According to PBEsol on HSE06 geometries, the vacancy–N complex (V_Ga–N_O) in β-gallia (charge -1, spin 1/2, on the Ga site with 4 O at a mean 1.84 Å and the O site with 3 Ga at a mean 1.87 Å, about C1 symmetry, nucleus: Ga with 5 O at 1.92 to 2.01 Å and 1 N at 2.12 Å, part of the defect, 2.12 Å from the atom with the most spin) (remark: this charge is never the stable one) has a ⁶⁹Ga nuclear quadrupole coupling eQV_zz/h of -20.3 MHz and a Voronoi atomic spin population ρ of -0.002 electrons. At the DD-PBE0 on HSE06 geometries level, the H–F complex (Hᵢ–Fᵢ) in wurtzite gallium(III) nitride (charge +1, spin 1/2, about C1 symmetry, nucleus: Ga with 4 N at 1.89 to 1.94 Å, 1.89 Å from the atom with the most spin) (remark: a lower, rearranged state exists) shows a ⁶⁹Ga nuclear quadrupole coupling eQV_zz/h of 28.2 MHz and a Voronoi atomic spin population ρ of -0.006 electrons. According to r2SCAN on HSE06 geometries, the Zn–Zn complex (Zn_Ga–Zn_Ga) in IGZO (No. 10) (Ga and Zn ordered in rows, charge +1, spin 3/2, about Cs symmetry, nucleus: Ga with 5 O at 1.84 to 2.15 Å, 3.97 Å from the atom with the most spin, mean of 2 alike) (remark: the sign means little, as η is near 1) has a ⁶⁹Ga nuclear quadrupole coupling eQV_zz/h of -15.0 MHz.